DFT results

According to DFT (r2SCAN), Zr2Ru5GeB2 (P4/mbm) has a mean Bader charge (Zr) of 1.70 e, a mean Bader charge (Ru) of -0.55 e, a mean Bader charge (Ge) of 0.08 e and a mean Bader charge (B) of -0.36 e.